Relaxed structures from a DFT study of Si at the Σ5 (001) twist grain boundary in bcc W

They can include metastable forms and reference structures, such as a clean host or a free molecule. Learned potentials proposed many of the starting structures, and made any amorphous part.

A periodic cell (1 Si and 163 W atoms), relaxed in r2SCAN with the first 22 atoms held:
164
Lattice="10.0212 0 0 0 10.0212 0 -1.0159 -0.998 26.5271" pbc="T T T"
W 3.924 2.61 0.395
W 0.101 4.39 0.409
W 8.935 7.621 0.395
W 5.112 9.401 0.409
W 9.522 1.002 0.873
W 6.596 2.073 0.872
W 7.433 4.943 0.87
W 4.511 6.012 0.873
W 1.586 7.083 0.872
W 2.423 9.953 0.87
W 2.142 -0.534 24.976
W 4.859 0.544 24.971
W 7.153 4.476 24.976
W -0.151 5.555 24.971
W 7.72 1.461 25.263
W 4.296 3.554 25.27
W 2.71 6.471 25.263
W -0.715 8.565 25.27
W 0.426 1.285 25.908
W 1.564 3.733 25.905
W 5.436 6.295 25.908
W 6.575 8.744 25.905
W 7.503 -0.053 2.292
W 1.517 2.052 2.291
W 2.494 4.957 2.288
W 6.525 7.066 2.291
W 4.51 0.999 2.443
W 8.547 3.014 2.366
W 5.485 3.998 2.371
W 9.519 6.012 2.441
W 3.537 8.024 2.37
W 0.475 9.009 2.371
W 9.521 1.002 3.941
W 3.506 3.002 3.904
W 0.506 4.009 3.888
W 4.511 6.014 3.941
W 8.514 8.015 3.901
W 5.516 9.02 3.91
W 2.488 0.001 3.953
W 6.532 1.997 3.952
W 7.496 5.015 3.955
W 1.523 7.008 3.953
W 7.519 -0.011 5.5
W 4.513 1 5.543
W 1.507 2.009 5.51
W 8.519 3.002 5.51
W 5.508 4.008 5.518
W 2.51 5.005 5.498
W 9.515 6.012 5.54
W 6.509 7.021 5.512
W 3.51 8.017 5.513
W 0.498 9.019 5.516
W 2.5 0.006 7.107
W 9.523 1 7.088
W 6.512 2.005 7.1
W 3.511 2.998 7.093
W 0.502 4.007 7.062
W 7.509 5.017 7.106
W 4.515 6.007 7.096
W 1.504 7.012 7.093
W 8.521 8.008 7.093
W 5.513 9.017 7.114
W 7.545 0.001 8.658
W 4.501 0.998 8.718
W 1.507 2.005 8.701
W 8.5 3.015 8.652
W 5.509 4.005 8.662
W 2.525 5.002 8.652
W 9.515 6.009 8.711
W 6.521 7.015 8.709
W 3.481 8.017 8.658
W 0.499 9.016 8.656
Si 5.515 9.02 10.097
W 9.57 1.011 10.233
W 6.488 1.965 10.239
W 0.502 4.008 10.155
W 4.535 6.047 10.238
W 1.454 7.003 10.235
W 2.539 0.027 10.304
W 3.496 2.963 10.309
W 7.526 5.051 10.311
W 8.481 7.988 10.303
W 7.63 0.073 11.72
W 8.435 2.925 11.729
W 5.51 4.004 11.71
W 2.591 5.087 11.73
W 3.4 7.943 11.715
W 0.499 9.016 11.718
W 4.926 0.521 12.171
W 1.094 2.438 12.218
W -0.115 5.605 12.192
W 6.08 7.52 12.185
W 2.425 0.285 13.2
W 3.601 2.712 13.195
W 7.405 5.304 13.194
W 8.582 7.729 13.202
W -0.311 0.472 13.832
W 6.293 2.526 13.824
W 4.709 5.496 13.81
W 1.287 7.553 13.849
W 6.857 -0.472 14.131
W 9.149 3.474 14.149
W 1.858 4.547 14.144
W 4.148 8.495 14.137
W 4.9 0.616 15.519
W 1.098 2.4 15.517
W -0.109 5.623 15.517
W 6.111 7.406 15.515
W 1.967 -0.544 15.658
W 8.005 1.506 15.672
W 4.036 3.559 15.651
W 6.973 4.466 15.651
W 3.003 6.516 15.671
W 9.041 8.57 15.658
W 6.975 -0.502 17.176
W -0.007 0.515 17.179
W 3.001 1.509 17.189
W 6.005 2.497 17.179
W 9.039 3.516 17.187
W 1.967 4.508 17.179
W 5.005 5.525 17.177
W 8.01 6.517 17.189
W 0.996 7.507 17.18
W 4.03 8.526 17.183
W 2.002 -0.501 18.775
W 4.997 0.506 18.754
W 8.008 1.507 18.775
W 0.996 2.506 18.755
W 3.999 3.514 18.773
W 7.012 4.509 18.774
W -0.013 5.516 18.753
W 2.997 6.518 18.775
W 6.008 7.516 18.755
W 9.01 8.524 18.774
W 7.002 -0.494 20.333
W -0.006 0.502 20.334
W 6.007 2.508 20.334
W 1.992 4.517 20.334
W 5.005 5.512 20.334
W 0.996 7.519 20.334
W 2.996 1.509 20.354
W 9.017 3.51 20.356
W 8.007 6.52 20.355
W 4.007 8.521 20.355
W 2.029 -0.492 21.933
W 4.975 0.5 21.925
W 8.009 1.519 21.928
W 0.993 2.508 21.922
W 4 3.501 21.929
W 7.04 4.518 21.933
W -0.036 5.511 21.925
W 2.999 6.529 21.928
W 6.004 7.518 21.921
W 9.011 8.511 21.929
W 7.039 -0.449 23.448
W -0.04 0.455 23.449
W 6.006 2.51 23.438
W 2.029 4.562 23.449
W 4.971 5.466 23.449
W 0.995 7.52 23.438
W 2.894 1.615 23.598
W 9.115 3.402 23.598
W 7.905 6.627 23.599
W 4.104 8.413 23.598

A periodic cell (1 Si and 163 W atoms), relaxed in r2SCAN with the first 22 atoms held:
164
Lattice="10.0212 0 0 0 10.0212 0 -1.0159 -0.998 26.5271" pbc="T T T"
W 3.924 2.61 0.395
W 0.101 4.39 0.409
W 8.935 7.621 0.395
W 5.112 9.401 0.409
W 9.522 1.002 0.873
W 6.596 2.073 0.872
W 7.433 4.943 0.87
W 4.511 6.012 0.873
W 1.586 7.083 0.872
W 2.423 9.953 0.87
W 2.142 -0.534 24.976
W 4.859 0.544 24.971
W 7.153 4.476 24.976
W -0.151 5.555 24.971
W 7.72 1.461 25.263
W 4.296 3.554 25.27
W 2.71 6.471 25.263
W -0.715 8.565 25.27
W 0.426 1.285 25.908
W 1.564 3.733 25.905
W 5.436 6.295 25.908
W 6.575 8.744 25.905
W 7.512 -0.066 2.284
W 1.522 2.042 2.291
W 2.503 4.946 2.288
W 6.532 7.051 2.292
W 4.516 0.989 2.438
W 8.552 3.005 2.365
W 5.491 3.988 2.369
W 9.527 6 2.439
W 3.541 8.015 2.365
W 0.481 8.999 2.367
W 2.498 -0.02 3.948
W 9.532 0.982 3.934
W 6.544 1.976 3.943
W 3.516 2.984 3.897
W 0.518 3.99 3.888
W 7.509 4.99 3.949
W 4.522 5.992 3.938
W 1.534 6.986 3.948
W 8.527 7.993 3.897
W 5.528 8.999 3.886
W 7.537 -0.04 5.49
W 4.524 0.971 5.535
W 1.518 1.982 5.505
W 8.536 2.975 5.508
W 5.525 3.981 5.514
W 2.525 4.974 5.5
W 9.536 5.98 5.539
W 6.528 6.988 5.508
W 3.526 7.984 5.508
W 0.514 8.989 5.511
W 2.52 -0.035 7.1
W 9.546 0.961 7.081
W 6.534 1.966 7.08
W 3.529 2.963 7.088
W 0.524 3.971 7.063
W 7.531 4.974 7.102
W 4.533 5.971 7.095
W 1.523 6.974 7.098
W 8.54 7.965 7.09
W 5.532 8.975 7.057
W 7.563 -0.059 8.63
W 4.524 0.954 8.692
W 1.532 1.964 8.695
W 8.527 2.965 8.656
W 5.529 3.958 8.676
W 2.555 4.967 8.663
W 9.541 5.958 8.715
W 6.543 6.954 8.703
W 3.513 7.976 8.657
W 0.524 8.971 8.656
W 9.585 0.96 10.221
W 6.518 1.907 10.19
W 0.531 3.963 10.169
W 1.505 6.951 10.245
W 5.532 8.979 10.15
W 2.551 0.004 10.309
W 3.523 2.896 10.297
W 7.557 4.958 10.318
W 4.583 5.966 10.266
W 8.528 7.896 10.304
W 7.654 -0.041 11.684
W 5.531 3.838 11.746
W 2.637 5.016 11.749
W 3.469 7.902 11.733
W 0.517 8.959 11.717
W 8.426 2.814 11.773
W -0.177 5.625 12.122
W 4.949 0.623 12.197
W 1.062 2.449 12.265
W 6.067 7.557 12.339
W 2.425 0.291 13.169
W 7.358 5.286 13.189
W 8.575 7.71 13.248
W 3.58 2.73 13.275
W -0.31 0.462 13.822
W 4.655 5.518 13.801
W 1.251 7.575 13.889
W 6.847 -0.373 14.126
Si 6.078 2.743 14.115
W 1.813 4.569 14.149
W 9.072 3.527 14.174
W 4.108 8.526 14.175
W 4.853 0.723 15.484
W 1.04 2.451 15.519
W -0.128 5.66 15.52
W 6.093 7.475 15.526
W 7.947 1.569 15.642
W 1.939 -0.489 15.661
W 3.985 3.635 15.706
W 6.947 4.585 15.713
W 2.979 6.562 15.686
W 9.014 8.626 15.675
W 6.948 -0.441 17.178
W -0.037 0.561 17.18
W 2.96 1.554 17.202
W 5.967 2.564 17.197
W 9.003 3.556 17.201
W 1.931 4.556 17.193
W 4.975 5.593 17.205
W 7.994 6.577 17.209
W 0.97 7.557 17.191
W 4.006 8.582 17.192
W 1.978 -0.461 18.781
W 4.972 0.549 18.755
W 7.983 1.549 18.773
W 0.968 2.545 18.763
W 3.968 3.557 18.796
W 6.991 4.558 18.796
W -0.038 5.558 18.764
W 2.972 6.564 18.787
W 5.986 7.567 18.765
W 8.988 8.571 18.786
W 6.982 -0.458 20.338
W -0.027 0.535 20.338
W 5.987 2.544 20.339
W 1.971 4.55 20.342
W 4.985 5.55 20.343
W 0.978 7.555 20.342
W 2.975 1.542 20.362
W 8.998 3.543 20.365
W 7.989 6.556 20.363
W 3.989 8.557 20.363
W 2.012 -0.466 21.937
W 4.958 0.526 21.927
W 7.994 1.543 21.929
W 0.98 2.531 21.927
W 3.986 3.524 21.939
W 7.023 4.545 21.941
W -0.053 5.537 21.931
W 2.984 6.554 21.934
W 5.991 7.544 21.927
W 8.996 8.536 21.937
W 5.999 2.525 23.442
W 2.017 4.577 23.45
W 0.987 7.535 23.442
W 7.028 -0.431 23.451
W -0.053 0.472 23.453
W 4.958 5.482 23.453
W 2.887 1.63 23.606
W 9.108 3.414 23.599
W 7.897 6.642 23.608
W 4.096 8.428 23.597

A periodic cell (1 Si and 164 W atoms), relaxed in r2SCAN with the first 22 atoms held:
165
Lattice="10.0212 0 0 0 10.0212 0 -1.0159 -0.998 26.5271" pbc="T T T"
W 3.924 2.61 0.395
W 0.101 4.39 0.409
W 8.935 7.621 0.395
W 5.112 9.401 0.409
W 9.522 1.002 0.873
W 6.596 2.073 0.872
W 7.433 4.943 0.87
W 4.511 6.012 0.873
W 1.586 7.083 0.872
W 2.423 9.953 0.87
W 2.142 -0.534 24.976
W 4.859 0.544 24.971
W 7.153 4.476 24.976
W -0.151 5.555 24.971
W 7.72 1.461 25.263
W 4.296 3.554 25.27
W 2.71 6.471 25.263
W -0.715 8.565 25.27
W 0.426 1.285 25.908
W 1.564 3.733 25.905
W 5.436 6.295 25.908
W 6.575 8.744 25.905
W 7.505 -0.054 2.277
W 1.515 2.056 2.277
W 2.494 4.956 2.275
W 6.527 7.066 2.279
W 4.51 1.001 2.428
W 8.546 3.014 2.355
W 5.485 3.999 2.357
W 9.52 6.012 2.429
W 3.537 8.025 2.353
W 0.474 9.009 2.357
W 2.487 0.002 3.933
W 9.52 1.001 3.923
W 6.532 2 3.933
W 3.503 3.004 3.879
W 0.504 4.01 3.876
W 7.498 5.014 3.936
W 4.512 6.012 3.921
W 1.52 7.01 3.932
W 8.514 8.013 3.883
W 5.518 9.02 3.875
W 7.52 -0.009 5.478
W 4.511 1 5.513
W 1.5 2.013 5.481
W 8.519 3.007 5.491
W 5.51 4.009 5.491
W 2.509 5.003 5.47
W 9.518 6.013 5.52
W 6.513 7.021 5.488
W 3.509 8.016 5.483
W 0.495 9.021 5.492
W 0.501 4.008 7.048
W 5.514 9.019 7.048
W 2.498 0.007 7.072
W 9.519 1.001 7.067
W 6.518 2.003 7.071
W 3.511 3 7.059
W 7.515 5.017 7.087
W 4.516 6.012 7.061
W 1.5 7.013 7.066
W 8.516 8.01 7.073
W 7.529 -0.005 8.633
W 8.505 3.013 8.633
W 5.518 4.009 8.634
W 2.516 5.001 8.6
W 3.497 8.027 8.6
W 0.491 9.015 8.635
W 4.516 0.992 8.663
W 1.494 2.013 8.654
W 9.517 6.006 8.69
W 6.514 7.022 8.679
W 2.483 0.073 10.227
W 9.525 1 10.213
W 6.506 2.008 10.214
W 3.525 2.932 10.224
W 0.493 3.992 10.174
W 4.531 6.023 10.184
W 1.482 7.002 10.187
W 5.517 9.035 10.174
W 7.531 5.062 10.286
W 8.5 7.968 10.283
W 2.604 4.924 11.6
W 3.415 8.099 11.6
W 7.583 0.066 11.736
W 8.448 2.942 11.735
W 5.529 4 11.717
W 0.478 9.024 11.719
W 4.696 0.827 11.965
W 1.314 2.178 11.96
W -0.189 5.821 12.04
W 6.205 7.203 12.03
W 7.54 5.251 13.223
W 8.483 7.778 13.223
W 2.41 0.255 13.29
W 3.592 2.753 13.291
Si 2.979 6.52 13.306
W -0.513 0.607 13.667
W 6.51 2.408 13.672
W 6.755 -0.431 14.139
W 9.264 3.441 14.143
W 4.986 5.301 14.08
W 0.997 7.742 14.098
W 1.794 4.556 14.161
W 4.204 8.471 14.16
W 4.84 0.675 15.487
W 1.162 2.334 15.483
W -0.14 5.649 15.542
W 6.139 7.383 15.538
W 8.011 1.505 15.719
W 4.036 3.539 15.747
W 7.004 4.426 15.705
W 9.011 8.609 15.71
W 1.964 -0.521 15.751
W 3 6.516 15.772
W 6.959 -0.5 17.189
W -0.016 0.518 17.223
W 6.017 2.494 17.22
W 9.056 3.514 17.195
W 1.954 4.51 17.203
W 8.01 6.518 17.238
W 4.041 8.525 17.211
W 3.001 1.508 17.257
W 5.025 5.513 17.251
W 0.976 7.519 17.254
W 2 -0.505 18.819
W 4.996 0.502 18.779
W 8.009 1.508 18.808
W 1 2.51 18.78
W 4.003 3.518 18.818
W 7.02 4.503 18.808
W -0.016 5.516 18.783
W 2.998 6.518 18.811
W 6.011 7.516 18.784
W 9.004 8.529 18.809
W 6.999 -0.493 20.357
W -0.008 0.502 20.36
W 2.995 1.509 20.392
W 6.009 2.506 20.358
W 9.021 3.508 20.38
W 1.99 4.519 20.357
W 5.008 5.512 20.37
W 8.007 6.519 20.384
W 0.994 7.517 20.37
W 4.009 8.518 20.379
W 4.975 0.499 21.944
W 8.009 1.519 21.949
W 0.993 2.507 21.941
W -0.037 5.509 21.944
W 6.005 7.52 21.942
W 9.011 8.511 21.948
W 2.03 -0.493 21.955
W 4.001 3.499 21.952
W 7.042 4.518 21.951
W 2.999 6.529 21.95
W 7.041 -0.448 23.46
W -0.04 0.456 23.458
W 6.007 2.508 23.451
W 2.027 4.56 23.458
W 4.971 5.465 23.462
W 0.995 7.519 23.455
W 2.892 1.621 23.619
W -0.905 3.399 23.615
W 7.903 6.63 23.615
W 4.105 8.41 23.612

A slab (1 Si and 163 W atoms), relaxed in r2SCAN with the first 22 atoms held:
164
Lattice="10.0212 0 0 0 10.0212 0 0 0 38.53" pbc="T T F"
W 4.867 0.544 17.284
W 7.151 4.48 17.288
W 9.877 5.554 17.284
W 2.14 9.491 17.288
W 7.722 1.467 17.585
W 4.299 3.555 17.586
W 2.711 6.477 17.585
W 9.309 8.565 17.586
W 0.421 1.288 18.231
W 1.569 3.736 18.226
W 5.432 6.299 18.231
W 6.58 8.746 18.226
W 2.915 1.595 19.221
W 9.099 3.406 19.24
W 7.926 6.605 19.221
W 4.088 8.417 19.24
W 8.507 0.003 19.715
W 5.576 1.075 19.713
W 6.417 3.941 19.711
W 3.496 5.013 19.715
W 0.565 6.086 19.713
W 1.407 8.952 19.711
W 9.975 0.457 6.526
W 6.155 2.666 6.49
W 9.012 3.4 6.52
W 2.02 4.636 6.513
W 4.862 5.361 6.487
W 1.052 7.568 6.526
W 4.159 8.4 6.503
W 6.867 9.648 6.501
W 5 0.514 7.913
W 8.014 1.498 7.928
W 1.002 2.498 7.889
W 3.993 3.494 7.934
W 7.032 4.533 7.932
W 0.003 5.529 7.891
W 3.009 6.529 7.931
W 6.024 7.512 7.914
W 9.011 8.525 7.887
W 2.014 9.524 7.884
W 0.002 0.488 9.512
W 2.996 1.507 9.502
W 6.016 2.524 9.516
W 9.034 3.507 9.516
W 1.986 4.521 9.509
W 5.01 5.5 9.516
W 8.029 6.522 9.501
W 1.001 7.536 9.513
W 4.024 8.525 9.523
W 6.997 9.524 9.516
W 5.001 0.505 11.089
W 8.014 1.51 11.088
W 1.007 2.507 11.088
W 4.006 3.504 11.094
W 7.019 4.522 11.094
W 10.011 5.518 11.087
W 3.003 6.52 11.089
W 6.017 7.521 11.091
W 9.018 8.518 11.085
W 2.007 9.529 11.084
W 0.003 0.503 12.659
W 3 1.51 12.679
W 6.009 2.51 12.659
W 9.021 3.512 12.68
W 2.001 4.519 12.659
W 5.013 5.513 12.66
W 8.013 6.522 12.68
W 0.998 7.521 12.659
W 4.011 8.523 12.682
W 7.011 9.529 12.661
W 4.981 0.501 14.245
W 8.015 1.521 14.246
W 0.999 2.509 14.241
W 4.005 3.503 14.246
W 7.044 4.52 14.247
W 9.992 5.512 14.245
W 3.004 6.532 14.246
W 6.01 7.52 14.241
W 9.017 8.514 14.244
W 2.032 9.531 14.245
W 9.985 0.459 15.768
W 6.01 2.511 15.754
W 2.032 4.562 15.767
W 4.974 5.469 15.768
W 0.999 7.522 15.754
W 7.043 9.573 15.767
W 2.9 1.616 15.91
W 9.118 3.403 15.914
W 7.911 6.628 15.911
W 4.107 8.413 15.915
W 0.501 1.059 21.13
W 1.479 3.962 21.133
W 5.511 6.068 21.128
W 6.489 8.973 21.133
W 7.531 2.017 21.209
W 4.467 3.001 21.212
W 2.521 7.028 21.209
W 9.477 8.012 21.21
W 3.493 0.005 21.284
W 8.504 5.014 21.283
W 2.486 2.007 22.742
W 9.512 3.011 22.738
W 7.496 7.018 22.738
W 4.5 8.023 22.739
W 8.505 0.003 22.78
W 5.516 1.004 22.791
W 6.48 4.016 22.79
W 3.494 5.012 22.78
W 0.506 6.014 22.79
W 1.47 9.027 22.787
W 0.486 1.014 24.342
W 1.49 4.006 24.342
W 5.495 6.024 24.342
W 6.502 9.018 24.341
W 3.495 0.004 24.375
W 7.505 2.006 24.356
W 4.492 3.013 24.361
W 8.505 5.014 24.373
W 2.494 7.017 24.355
W 9.503 8.023 24.357
W 8.503 0.005 25.938
W 5.503 1.006 25.944
W 2.49 2.012 25.935
W 9.508 3.01 25.926
W 6.494 4.014 25.937
W 3.489 5.015 25.942
W 0.493 6.012 25.94
W 7.498 7.02 25.917
W 4.497 8.021 25.929
W 1.492 9.023 25.933
W 0.473 1.015 27.503
W 7.494 2.006 27.499
W 4.492 3.007 27.529
W 1.495 4.021 27.498
W 8.519 5.008 27.509
W 5.481 6.017 27.505
W 2.49 7.012 27.503
W 9.505 8.023 27.517
W 6.5 9.025 27.495
W 3.508 10.019 27.516
W 5.519 1.02 29.146
W 2.481 1.998 29.105
W 9.505 3.018 29.107
W 6.506 4.017 29.075
W 0.497 6.031 29.127
W 7.492 7.017 29.067
W 4.499 8.017 29.113
W 1.494 9.033 29.067
W 8.493 10.013 29.127
W 3.476 5.002 29.151
W 0.485 0.93 30.626
W 7.49 2.126 30.59
W 1.45 3.929 30.567
W 2.438 7.164 30.602
W 6.532 8.902 30.596
W 3.488 10.007 30.628
W 4.543 3.013 30.695
W 8.464 5.07 30.654
W 5.548 5.967 30.652
W 9.528 8.011 30.712
Si 2.488 1.987 31.847
W 6.508 4.036 32.025
W 7.537 7.002 32.028
W 1.485 9.086 32.028

A slab (1 Si and 163 W atoms), relaxed in r2SCAN with the first 22 atoms held:
164
Lattice="10.0212 0 0 0 10.0212 0 0 0 38.53" pbc="T T F"
W 4.867 0.544 17.284
W 7.151 4.48 17.288
W 9.877 5.554 17.284
W 2.14 9.491 17.288
W 7.722 1.467 17.585
W 4.299 3.555 17.586
W 2.711 6.477 17.585
W 9.309 8.565 17.586
W 0.421 1.288 18.231
W 1.569 3.736 18.226
W 5.432 6.299 18.231
W 6.58 8.746 18.226
W 2.915 1.595 19.221
W 9.099 3.406 19.24
W 7.926 6.605 19.221
W 4.088 8.417 19.24
W 8.507 0.003 19.715
W 5.576 1.075 19.713
W 6.417 3.941 19.711
W 3.496 5.013 19.715
W 0.565 6.086 19.713
W 1.407 8.952 19.711
W 6.029 2.584 6.518
W 9.212 3.474 6.511
W 1.858 4.685 6.485
W 4.923 5.396 6.52
W 1.168 7.519 6.511
W 4.019 8.52 6.547
W 9.942 0.477 6.556
Si 6.966 9.52 6.624
W 4.986 0.547 7.915
W 8.012 1.526 7.906
W 1.022 2.484 7.912
W 4.005 3.51 7.917
W 7.021 4.506 7.876
W 10.005 5.528 7.935
W 3.022 6.529 7.938
W 5.997 7.482 7.898
W 9.027 8.522 7.901
W 2.017 9.555 7.891
W 10.016 0.493 9.524
W 3.01 1.508 9.518
W 6.014 2.531 9.519
W 9.028 3.508 9.521
W 1.986 4.521 9.523
W 5.016 5.495 9.52
W 8.014 6.526 9.499
W 1.01 7.546 9.515
W 4.025 8.525 9.528
W 6.999 9.53 9.466
W 5.008 0.507 11.082
W 8.013 1.508 11.079
W 1.001 2.512 11.094
W 4.01 3.506 11.095
W 7.02 4.521 11.082
W 10.012 5.52 11.092
W 3.006 6.522 11.091
W 6.017 7.521 11.086
W 9.018 8.518 11.084
W 2.007 9.531 11.089
W 7.013 9.527 12.642
W 0.001 0.502 12.663
W 3.003 1.511 12.683
W 6.012 2.512 12.66
W 9.023 3.51 12.68
W 2 4.52 12.665
W 5.014 5.515 12.66
W 8.012 6.523 12.68
W 0.998 7.523 12.659
W 4.012 8.523 12.685
W 4.984 0.501 14.245
W 8.016 1.52 14.244
W 1 2.51 14.243
W 4.008 3.503 14.248
W 7.043 4.521 14.244
W 9.989 5.512 14.247
W 3.004 6.532 14.248
W 6.01 7.522 14.241
W 9.016 8.514 14.246
W 2.033 9.532 14.247
W 9.983 0.459 15.772
W 6.009 2.51 15.755
W 2.033 4.561 15.769
W 4.977 5.47 15.768
W 0.999 7.523 15.754
W 7.043 9.574 15.765
W 2.9 1.617 15.912
W 9.116 3.402 15.912
W 7.91 6.629 15.914
W 4.108 8.414 15.916
W 0.501 1.059 21.128
W 1.478 3.962 21.132
W 5.511 6.069 21.128
W 6.489 8.973 21.133
W 7.531 2.018 21.209
W 4.466 3.001 21.21
W 2.521 7.029 21.209
W 9.477 8.012 21.21
W 3.493 0.005 21.283
W 8.504 5.015 21.283
W 2.485 2.007 22.74
W 9.511 3.012 22.738
W 7.496 7.018 22.739
W 4.5 8.023 22.738
W 8.505 0.003 22.78
W 5.516 1.005 22.791
W 6.48 4.017 22.788
W 3.494 5.014 22.779
W 0.506 6.016 22.791
W 1.47 9.027 22.788
W 0.485 1.015 24.342
W 1.491 4.008 24.343
W 5.495 6.025 24.342
W 6.502 9.018 24.343
W 3.494 0.004 24.374
W 7.505 2.008 24.356
W 4.492 3.014 24.358
W 8.505 5.015 24.374
W 2.494 7.018 24.356
W 9.503 8.024 24.358
W 8.5 0.007 25.937
W 5.503 1.004 25.941
W 2.487 2.01 25.922
W 9.507 3.011 25.927
W 6.499 4.014 25.934
W 3.489 5.018 25.937
W 0.492 6.015 25.941
W 7.498 7.021 25.922
W 4.497 8.022 25.927
W 1.488 9.024 25.934
W 0.471 1.016 27.503
W 7.496 2.008 27.499
W 4.494 3.011 27.52
W 1.496 4.019 27.499
W 8.518 5.009 27.513
W 5.481 6.027 27.503
W 2.485 7.018 27.499
W 9.504 8.022 27.52
W 6.506 9.03 27.499
W 3.508 10.02 27.513
W 5.512 1.016 29.138
W 2.482 2.003 29.074
W 9.506 3.013 29.117
W 6.507 4.021 29.076
W 3.479 5.01 29.136
W 0.501 6.027 29.138
W 7.492 7.013 29.074
W 4.495 8.024 29.117
W 1.496 9.032 29.076
W 8.489 10.02 29.136
W 7.47 2.143 30.594
W 1.519 3.886 30.594
W 2.459 7.153 30.594
W 6.53 8.896 30.594
W 3.45 0.061 30.661
W 0.53 0.954 30.658
W 4.494 3.012 30.702
W 8.461 5.071 30.661
W 5.54 5.965 30.658
W 9.504 8.023 30.702
W 2.52 1.987 32.035
W 6.467 4.041 32.035
W 7.53 6.998 32.035
W 1.456 9.052 32.035

A slab (1 Si and 164 W atoms), relaxed in r2SCAN with the first 22 atoms held:
165
Lattice="10.0212 0 0 0 10.0212 0 0 0 38.53" pbc="T T F"
W 4.867 0.544 17.284
W 7.151 4.48 17.288
W 9.877 5.554 17.284
W 2.14 9.491 17.288
W 7.722 1.467 17.585
W 4.299 3.555 17.586
W 2.711 6.477 17.585
W 9.309 8.565 17.586
W 0.421 1.288 18.231
W 1.569 3.736 18.226
W 5.432 6.299 18.231
W 6.58 8.746 18.226
W 2.915 1.595 19.221
W 9.099 3.406 19.24
W 7.926 6.605 19.221
W 4.088 8.417 19.24
W 8.507 0.003 19.715
W 5.576 1.075 19.713
W 6.417 3.941 19.711
W 3.496 5.013 19.715
W 0.565 6.086 19.713
W 1.407 8.952 19.711
Si 8.017 1.509 5.234
W 9.946 0.396 6.475
W 6.089 2.627 6.474
W 9.137 3.437 6.475
W 1.877 4.657 6.5
W 4.871 5.392 6.501
W 1.138 7.643 6.502
W 4.138 8.386 6.505
W 6.902 9.601 6.474
W 5.006 0.531 7.902
W 8.016 1.508 7.939
W 1.008 2.484 7.903
W 3.979 3.503 7.916
W 7.041 4.521 7.901
W 10.011 5.547 7.917
W 3.006 6.519 7.926
W 6.024 7.49 7.916
W 8.995 8.518 7.903
W 2.035 9.535 7.913
W 0.004 0.485 9.509
W 3.007 1.51 9.51
W 6.01 2.53 9.508
W 9.036 3.514 9.513
W 1.981 4.522 9.513
W 5.006 5.493 9.515
W 8.018 6.521 9.511
W 1.008 7.543 9.515
W 4.029 8.517 9.52
W 6.995 9.525 9.508
W 5.002 0.509 11.086
W 8.014 1.51 11.082
W 1.005 2.507 11.087
W 4.007 3.506 11.092
W 7.02 4.519 11.087
W 10.012 5.517 11.091
W 3.003 6.52 11.088
W 6.017 7.519 11.092
W 9.016 8.517 11.086
W 2.007 9.531 11.092
W 0.002 0.503 12.659
W 3.001 1.511 12.682
W 6.01 2.51 12.658
W 9.022 3.512 12.68
W 2 4.518 12.661
W 5.013 5.513 12.661
W 8.011 6.522 12.682
W 0.999 7.521 12.66
W 4.011 8.523 12.682
W 7.011 9.53 12.659
W 4.982 0.501 14.245
W 8.015 1.521 14.246
W 0.998 2.509 14.242
W 4.006 3.503 14.246
W 7.044 4.52 14.246
W 9.992 5.512 14.246
W 3.005 6.532 14.247
W 6.01 7.52 14.243
W 9.017 8.515 14.245
W 2.033 9.532 14.247
W 9.984 0.458 15.769
W 6.01 2.511 15.754
W 2.033 4.562 15.767
W 4.975 5.47 15.769
W 0.999 7.522 15.754
W 7.043 9.574 15.767
W 2.9 1.617 15.911
W 9.118 3.402 15.915
W 7.911 6.628 15.911
W 4.107 8.414 15.914
W 0.501 1.059 21.128
W 1.478 3.962 21.133
W 5.512 6.069 21.128
W 6.489 8.973 21.132
W 7.531 2.018 21.209
W 4.466 3.001 21.21
W 2.521 7.029 21.209
W 9.477 8.012 21.21
W 3.494 0.005 21.283
W 8.504 5.015 21.283
W 2.485 2.007 22.74
W 9.511 3.012 22.739
W 7.496 7.018 22.739
W 4.5 8.023 22.738
W 8.505 0.003 22.78
W 5.516 1.005 22.791
W 6.48 4.016 22.788
W 3.494 5.013 22.78
W 0.505 6.016 22.791
W 1.47 9.027 22.788
W 0.485 1.014 24.342
W 1.491 4.008 24.343
W 5.495 6.025 24.342
W 6.502 9.018 24.343
W 3.494 0.004 24.374
W 7.505 2.007 24.356
W 4.492 3.013 24.358
W 8.505 5.015 24.374
W 2.494 7.018 24.356
W 9.502 8.024 24.358
W 8.5 0.007 25.938
W 5.502 1.004 25.941
W 2.487 2.01 25.922
W 9.507 3.011 25.927
W 6.499 4.013 25.935
W 3.489 5.018 25.938
W 0.492 6.014 25.941
W 7.498 7.02 25.922
W 4.497 8.021 25.927
W 1.488 9.024 25.935
W 0.47 1.016 27.504
W 7.496 2.007 27.499
W 4.493 3.011 27.52
W 1.495 4.019 27.499
W 8.518 5.009 27.513
W 5.481 6.026 27.504
W 2.485 7.018 27.499
W 9.504 8.021 27.52
W 6.506 9.03 27.499
W 3.507 10.019 27.513
W 5.512 1.016 29.138
W 2.481 2.003 29.075
W 9.505 3.013 29.117
W 6.507 4.021 29.077
W 3.478 5.009 29.136
W 0.501 6.027 29.138
W 7.492 7.013 29.074
W 4.495 8.023 29.117
W 1.496 9.032 29.077
W 8.489 10.02 29.136
W 7.47 2.142 30.594
W 1.519 3.886 30.595
W 2.459 7.153 30.594
W 6.53 8.896 30.595
W 3.45 0.061 30.661
W 0.53 0.954 30.658
W 4.493 3.012 30.702
W 8.46 5.071 30.661
W 5.54 5.965 30.658
W 9.504 8.023 30.702
W 2.519 1.987 32.035
W 6.467 4.041 32.036
W 7.53 6.997 32.035
W 1.456 9.051 32.036
